Task: estimate the PBE0-D3(BJ) result for gaseous Sb(SMe)3.
Answer: d(Sb-S), centre to ligand 2.416 Å, intrinsic atomic orbital partial charge on the central antimony 0.66 e and q_Bader(Sb), central atom 1.14 e